First-principles data

Compound; Space group; Case; Method; Remark; Result
monoclinic ordered Hf₂CoNiSi₀.₅Ge₃.₅; Cm, no. 8; -; r²SCAN; -; "electronic DOS in a window of about ±0.4 eV centered on the Fermi energy 0.404 states/eV per atom; Hf₂CoNiSi₄–Hf₂CoNiGe₄ mixing energy (Pm endmembers as reference) 7.673 meV/atom"
L21 TiCo₂Al; -; mercury-on-aluminum substitution, substitution level 1/8; MACE-MPA-0 (machine-learned potential); -; ΔE_sub 2.69 eV
tetragonal Cr₄Fe₅; I4/mmm, no. 139; cobalt-on-chromium substitution, substitution level 1/12; r2SCAN+rVV10; doubtful: the cells may be in different spin or electronic states, so their differences needn't come from the stated change; ΔE_sub -1.11 eV
tetragonal TiPdNi₂Ge₂; P4mm, no. 99; zinc-on-germanium substitution (next to 4 Ni, 4 Pd and 1 Ti), substitution level 1/8; HSE06; -; "electronic DOS in a window of about ±0.4 eV centered on the Fermi energy 0.386 states/eV per atom; spin polarization near the Fermi level -1.01 %; cell spin magnetic moment 6.947 Bohr magnetons; maximum atom-resolved spin moment 0.667 Bohr magnetons"
hexagonal TiPo(112̄0) slab; P6₃/mmc, no. 194; film 9.3 angstroms in thickness; HSE06; -; WF 3.67 eV
tetragonal CoPt₂Pd₂; I4/mmm, no. 139; -; HSE06; -; calculated band gap 0.00 eV
tetragonal Ni₄AgAl₅; P4/mmm, no. 123; -; LDA; doubtful: it includes the strain energy of another functional's geometry; E_form -0.58 eV per atom
tetragonal ScZrTiAl; P4/nmm, no. 129; -; PBEsol; -; V/N 19.0 Å³/atom
monoclinic KLaTi₂O₆; C2/m, no. 12; neutral oxygen vacancy defect (4-fold site), supercell size: 30 atoms; DD-r2SCANH; -; "calculated width of the largest electronic gap close to EF 3.484 eV; calculated E_gap (HOMO-LUMO) 2.880 eV"
rhombohedral Pt₂Te₃; R3̄c, no. 167; -; SOGGA11; -; electronic DOS in a window of about ±0.4 eV centered on the Fermi energy 0.468 states/eV per atom
tetragonal NiAuIn₄; P4/mmm, no. 123; neutral gold vacancy defect, 24-atom supercell, elemental reference states; PBEsol; -; defect formation enthalpy ΔHf 1.25 eV
RuSn2; I4/mcm; Au substituting for Ru, 1 in 8; r2SCAN+rVV10; -; electronic DOS in a window of about ±0.4 eV centered on the Fermi energy 0.498 states/eV per atom
orthorhombic Cu₃BiSe₄; Pmn2₁, no. 31; -; r2SCAN+D3(BJ)+SOC; doubtful: it includes the strain energy of another functional's geometry; E_form -0.17 eV per atom
triclinic ordered Cu₂SiTe₂.₅Se₀.₅; P1, no. 1; -; PBEsol; -; Cu₂SiSe₃–Cu₂SiTe₃ mixing energy (Cc endmembers as reference) 16.68 meV/atom
rhombohedral AcRhH₆; R3̄m, no. 166; cobalt-on-rhodium substitution, substitution level 1/4; r²SCAN; -; ΔE_sub 0.69 eV
monoclinic Ge₂ZrF₈; C2/m, no. 12; -; SevenNet-0 (machine-learned potential); doubtful: it includes the strain energy of another functional's geometry; E_form -2.77 eV per atom
hexagonal Y₂PtAs₂(101̄0) slab; P6₃mc, no. 186; film 14.7 angstroms in thickness; r²SCAN; -; electronic DOS in a window of about ±0.2 eV centered on the Fermi energy 0.201 states/eV per atom
tetragonal Mn₂GaGe; I4mm, no. 107; -; r²SCAN; doubtful; "electronic DOS in a window of about ±0.2 eV centered on the Fermi energy 0.423 states/eV per atom; average vF 2.154 10⁵ m/s; spin polarization near the Fermi level 90.77 %; maximum atom-resolved spin moment 2.420 Bohr magnetons"
Mg2Sn5; P4/mbm; (100) surface, 15.6 Å film; WC; -; WF 3.90 eV
monoclinic TiGe₃O₈; P2/m, no. 10; neutral oxygen self-interstitial, supercell size: 48 atoms; r²SCAN; -; maximum host-atom displacement Δr_max 0.556 Å
orthorhombic Ti₃MoRh(0 0 1) slab; Cmcm, no. 63; film 6.6 angstroms in thickness; HSE06; -; electronic DOS in a window of about ±0.2 eV centered on the Fermi energy 0.580 states/eV per atom
rhombohedral Cu₂CoTi₃S₈; R3̄m, no. 166; -; HSE06; -; maximum atom-resolved spin moment 0.873 Bohr magnetons
orthorhombic Co₅Cu₂(1 0 0) slab; Immm, no. 71; film 6.2 angstroms in thickness; AM05; doubtful: it includes the strain energy of another functional's geometry; γ_surf 2.84 J m⁻²
hexagonal ordered Hf₀.₅Ti₀.₅As₀.₅P₀.₅; P6₃mc, no. 186; tellurium-on-phosphorus substitution, substitution level 1/8; PBEsol; -; ΔE_sub 2.28 eV
RhPt2; I4/mmm; neutral Rh vacancy, 27-atom cell; PBEsol; -; electronic DOS in a window of about ±0.4 eV centered on the Fermi energy 1.483 states/eV per atom
tetragonal V₅GaAl₂(1 0 0) slab; I4/mmm, no. 139; film 5.5 angstroms in thickness; HSE06; -; electronic DOS in a window of about ±0.2 eV centered on the Fermi energy 0.621 states/eV per atom
monoclinic ordered GaSe₀.₅S₀.₅; Pm, no. 6; sheet, 2-layer-thick film; TASK; -; ionisation energy 5.91 eV
monoclinic CdIn₅Ga₂As₆Sb₂; Cm, no. 8; intermediate pair; r²SCAN; -; "lattice parameter a 14.98 Å; b-axis lattice constant 16.98 Å; c-axis length 8.682 Å; d_min(Cd–Cd) 5.885 Å"
Cu3In; P63/mmc; -; MS-PBEl; -; calculated band gap 0.00 eV
orthorhombic magnesium sesquicarbide (Mg₂C₃); Pnnm, no. 58; nickel-on-carbon substitution (2-fold site), substitution level 1/24; PET-OMat-S (machine-learned potential); -; ΔE_sub 3.54 eV
CsHgFCl2; P21/m; (010) surface, 9.0 Å film; HSE06; doubtful: the cells may differ in a second way, such as a distortion that only some of them made, so their differences needn't come from the stated change; EA 2.96 eV
Y3Cu3AlIn2; Amm2; -; optB88-vdW; doubtful: it includes the strain energy of another functional's geometry; YCuIn–YCuAl mixing energy (P6̄2m endmembers as reference) -0.471 meV/atom